Calculated properties

amorphous InGaZnO4, Zn atom (with a share of the trapped electrons; neighbours O at 1.92, 2.08 and 2.19 Å; nearest metal Ga at 2.41 Å; 2.47 Å from the defect) at interstitial H (charge -1; as a hydroxyl; nearest metals Zn at 2.5 Å, Zn at 2.6 Å, In at 2.6 Å, In at 2.8 Å and Ga at 2.9 Å)
functional: r²SCAN
remark: a learned potential made the glass; metals trap two of the electrons, and in HSE06 such forms are almost never as stable as charge +1; includes a lasting rearrangement of the glass
additional s electron count in the atom's sphere compared with its defect-free value: 0.10

Pd2Be in I4/mmm
functional: PBEsol
remark: not checked against measurements
A_FS (sum of spin-up and spin-down): 35.4 Å⁻²
average Fermi velocity: 8.76 ×10⁵ m/s
density of states at the Fermi level: 0.348 states/(eV atom)

pristine TiN(100), ordered monolayer of the phosphonic acid C10H6F17O3P (R-PO(OH)2 → RPO3H* + ½ H2, R = 1H,1H,2H,2H-perfluorodecyl), areal density 3.74 nm⁻², 2-molecule supercell
functional: rev-vdW-DF2
remark: not checked against measurements
SAM formation energy per molecule vs the unfunctionalized surface and gas-phase precursor (negative if exothermic): -3.57 eV
monolayer formation energy per unit area from the uncoated surface and the gas (negative if favourable): -13.3 eV/nm²
φ (uncoated substrate): 3.18 eV

clean NiAl(110) surface, N atom (bonded to 2 C and Si, and to Al of the surface) of intact adsorbed SiH2(NMe2)2, surface coverage 1.08 nm⁻²
functional: RPBE ΔSCF on r2SCAN+rVV10 geometries
remark: its lab check passed, but had no case like this
N 1s binding energy (referenced to the Fermi level, calibrated to one measured line): 399.34 eV

w-AlN:Y with Y at 16.7% of cation sites, filling adjacent (0001) cation layers successively, fully relaxed Al40Y8N48 supercell
functional: r²SCAN
remark: the same calculation in r2SCAN+rVV10 missed its lab check
optical dielectric constant normal to the c-axis: 4.90
out-of-plane optical dielectric constant (parallel to c): 4.76

Si-terminated TiSi(210) (lattice constants b < c < a) with adsorbed HI
functional: rev-vdW-DF2
shortest interfacial I–Ti bond, adsorbate I to surface Ti: 2.88 Å
I–H bond length in the adsorbate: 1.67 Å

layered hexagonal polymorph of Al0.75Sc0.25N (kept unbuckled) with calcium on 6.25% of the metal sites and 2.08% of the nitrogen sites vacant for charge balance, fully relaxed Al33Sc12Ca3N47 supercell, one special quasi-random structure
functional: r2SCAN+rVV10
volume per cation site: 22.03 Å³
lattice parameter ratio c/a: 1.249

Ru(0001) with a quarter monolayer of atomic oxygen adsorbed at hcp hollows in a (2×2) arrangement, surface Ru atom (bonded to H and 9 Ru; 1.2 Å below the adsorbate-free surface's top heavy atom; one of 2 alike) beside reacted SiH4 (split into SiH2 (on Ru) and 2 × H (on Ru)), surface coverage 0.99 nm⁻²
functional: RPBE ΔSCF on r2SCAN+rVV10 geometries
remark: its lab check passed, but had no case like this; other products may be lower
Ru 3d5/2 binding energy (referenced to the Fermi level, calibrated to one measured line): 279.54 eV
ΔBE(Ru 3d5/2) vs. the substrate peak: -0.46 eV

the aqueous cleavage of the Si-O bond of Si(OH)2-O in the ring Si(OH)2O(Si(OH)2O)3 (a cluster model of SiO2) by acid hydrolysis with H3O⁺, 3 further explicit waters, etchant at 1 mol/L, associative path
functional: r2SCAN-D4/SMD//B3LYP-D4
remark: this method missed its lab check; probably too high, as the hydronium must stay beside the bond
Gibbs free energy of association of the separated reactants into the reactant complex at 25 °C: 6.3 kJ mol⁻¹
Gibbs free energy of the first intermediate (adduct) relative to the separated reactants at 25 °C: 64.1 kJ mol⁻¹
free energy of intermediate 2 (an adduct) with respect to the isolated reactants at 25 °C: 76.0 kJ mol⁻¹
ΔG‡ for Si-O cleavage with H transfer via TS3 measured from the separated reactants at 25 °C: 81.1 kJ mol⁻¹
Gibbs free energy change from the separated reactants to the product complex at 25 °C: 29.7 kJ mol⁻¹

formation of [NbF5(H2O)2] from [NbF4(OH)(H2O)] and HF in aqueous solution
functional: ωB97M-V/C-PCM//B3LYP-D4 with no outer waters
remark: not checked against measurements, and ωB97M-V/SMD's mean absolute error on binding constants is 8.1 log units
decimal logarithm of the equilibrium constant K at 25 °C: 1.7

one Y atom on free-standing graphene with a 21.8° tilt boundary of pentagons and heptagons, where it lands
functional: r2SCAN+rVV10
Bader charge of Y: 1.42 e
minimum Y–C distance: 2.43 Å

gas-phase dissociative electron attachment e⁻ + MoCp(CO)3 → MoCp(CO)2⁻ + CO
functional: B2GP-PLYP-D3(BJ)//ωB97X-D3(BJ)
remark: not checked against measurements
thermochemical onset at 0 K: 0.34 eV

Mo(110), with half a layer of O in threefold hollows (2×1), surface Mo atom (bonded to 2 O and 10 Mo, and to Ge of the adsorbate; 1.1 Å below the adsorbate-free surface's top heavy atom) beside reacted GeH4 (split into GeH3 (on Mo) and H (on Mo)), coverage 0.89 per nm²
functional: r2SCAN on r2SCAN+rVV10 geometries
remark: other products may be lower
atoms-in-molecules (AIM) charge on Mo in the ground state: 0.65 e
Mo Bader charge (core-hole state, incl. hole charge): 0.18 e

quartz (O2Si) in P3221, no. 154, technetium replacing silicon, charge +2, spin 1/2, about C2 symmetry, nucleus: Si with 4 O at 1.58 to 1.73 Å, 3.26 Å from the atom with the most spin, mean of 2 alike
functional: HSE06
remark: the isotropic part lacks core polarization
isotropic part of the ²⁹Si hyperfine tensor: -9.57 MHz
²⁹Si anisotropic hyperfine parameter b (with A∥ = a + 2b): -1.43 MHz

N on Se's site beside N on Se's site in the same plane in free-standing monolayer 2H-WSe2
functional: r2SCAN+rVV10
remark: such values missed their lab check
(-/0) acceptor level above the valence band: 0.86 eV
(-/0) acceptor level below the conduction band: 0.84 eV
defect level ε(0/-1) with respect to the vacuum level: -4.48 eV
(2-/-) double acceptor level above the valence band: 1.77 eV
(2-/-) double acceptor level below the conduction band: -0.07 eV
defect level ε(-1/-2) with respect to the vacuum level: -3.57 eV

3C-SiC in F-43m, Cd on Si's site
functional: HSE06
d_NN(Cd–C) at q = +1: 2.17 Å
displacement of Cd from the lattice site in charge state +1: 0.01 Å
d_NN(Cd–C) at q = 0: 2.11 Å
displacement of Cd from the lattice site in charge state 0: 0.04 Å
d_NN(Cd–C) at q = -1: 2.13 Å
displacement of Cd from the lattice site in charge state -1: 0.03 Å

Rh atom occupying an W site in amorphous Ni55W45, site average
functional: PBEsol on r2SCAN geometries
remark: the same calculation in r2SCAN missed its lab check; a learned potential made the glass; only 1 site gave a value; sites were chosen for an easy hop of the host's atom
Q − Q_self for the vacancy hop, with W as the self-diffusing atom (barrier difference less binding): -0.38 eV

clean amorphous Al2O3, bis(ethylcyclopentadienyl)ruthenium adsorbed on a full inhibitor layer of (dimethylamino)trimethylsilane (bound by SiMe3(NMe2) → SiC4H12N* + CH3*; 0.9 per nm²), 1.11 nm² slab cell, gas phase at 10 Pa
functional: transition-state theory on optB88-vdW//r2SCAN+rVV10
remark: not checked against measurements; one patch of a glass that a learned potential made; with estimated vibrations
log10 of the equilibrium site occupancy (fraction of sites) by the intact molecule at 250 °C, neglecting reactions: -0.6

the gas-phase ion-pair formation e⁻ + IrCl(CO)3 → IrCl(CO)2⁻ + CO⁺ + e⁻
functional: PBE0-D3(BJ)//ωB97X-D3(BJ)
remark: not checked against measurements
thermochemical onset at 0 K: 13.46 eV

ZrO2:Yb (Pca2₁, 6.25% cation-site substitution, 1.56% of O sites vacant for charge balance), stress-free, one Zr30Yb2O63 SQS, monodomain, 1 = long axis, 3 = polarization direction with fluorite as the nonpolar reference
functional: PBEsol
remark: not checked against measurements
piezoelectric stress coefficient e33: -1.35 C/m²
piezoelectric stress coefficient e31: -1.14 C/m²
piezoelectric stress coefficient e32: -1.62 C/m²
piezoelectric stress coefficient e15: -0.18 C/m²
piezoelectric stress coefficient e24: 0.75 C/m²

ZrO2:Gd (Pca2₁, 6.25% cation-site substitution, 1.56% of O sites vacant for charge balance), ε_biax = -3%, (001) film, one Zr30Gd2O63 SQS, monodomain, axes: 1 long, 3 along P (P = 0 in fluorite)
functional: r²SCAN
remark: not checked against measurements
elastic constant C11: 381 GPa
elastic constant C22: 395 GPa
elastic constant C33: 429 GPa
elastic constant C23: 167 GPa
elastic constant C13: 125 GPa
elastic constant C12: 213 GPa

monoclinic HfO2 in P21/c, no. 14, tin replacing hafnium complexed with an interstitial fluorine atom, charge -1, atom: Sn with 7 O at 2.01 to 2.43 Å, part of the defect
functional: r²SCAN
QTAIM atomic charge of Sn in the ground state: 2.56 e

gas-phase dissociative ionization e⁻ + CaMe2 → CaMe⁺ + CH3 + 2 e⁻
functional: r2SCAN-D4//ωB97X-D3(BJ)
remark: not checked against measurements
thermochemical onset at 0 K: 7.34 eV

one Ag atom on free-standing single-layer 1H-MoS2 with a lone substitutional Re on one Mo position
functional: r2SCAN+rVV10
remark: this method missed its lab check
adsorption energy at the most stable site, relative to the isolated atom (positive = bound): 0.97 eV
transition-state energy relative to the isolated atom, for passage through the sheet: 4.32 eV
formation energy at the most stable site, referenced to bulk Ag: 2.19 eV
transition-state energy of through-layer migration, bulk silver as reference: 7.49 eV
energy at the most stable site relative to an adatom on the pristine sheet: -0.11 eV
energy at the through-sheet saddle point with respect to an adatom on the defect-free sheet: 5.19 eV